Simulation summary

Within GGA-PBEsol, a (010) slab of CdSn5Se6 [C2/m, no. 12] (slab thickness = 18.8 Å) is found to have an ionization energy of 4.3 eV.
A sheet of Ca2SCl2 [R-3m] (1 layer) was studied in HSE06+D3, where its ionization energy equals 7.8 eV.
A sheet of W2SnS5Te [Cm] (1 layer) was studied in HSE (remark: doubtful), where its ionization energy equals 6.2 eV.
A (010) slab of Nb2Te3 [C2/m, no. 12] (slab thickness = 3.6 Å) was studied in r²SCAN, where its ionization energy equals 4.8 eV.
The (110) surface of MgLa2O4 [Cmce] (7.5 Å film) was studied in WC, where its ionization energy equals 4.4 eV.
A (11-20) slab of InGa2BAs4 [R3m, no. 160] (slab thickness = 3.9 Å) was studied in GGA-PBEsol, where its ionization energy equals 5.3 eV.
Within v2-sregTM, a (110) slab of ordered Mg0.5Zn0.5S [Pmn21, no. 31] (slab thickness = 10.1 Å) is found to have an ionization energy of 6.3 eV.
The (11-20) surface of PbGeTeO6 [P312] (5.1 Å film) was studied in HSE, where its ionization energy equals 7.7 eV.
A (11-20) slab of NaNiO6I [P312, no. 149] (slab thickness = 9.9 Å) was studied in GGA-PBEsol, where its ionization energy equals 6.7 eV.
Within DFT-LDA, the (010) surface of SnGeBi2Se5 [Cm] (8.7 Å film) is found to have an ionization energy of 5.0 eV.
Within GAM, a (110) slab of Ag2HgGeSe2Te2 [Fmm2, no. 42] (slab thickness = 12.3 Å) (remark: doubtful: the cells may differ in a second way, such as a distortion that only some of them made, so their differences needn't come from the stated change) is found to have an ionization energy of 5.4 eV.
Within HSE, a (010) slab of CdSnZnO3 [P21/m, no. 11] (slab thickness = 6.6 Å) is found to have an ionization energy of 5.4 eV.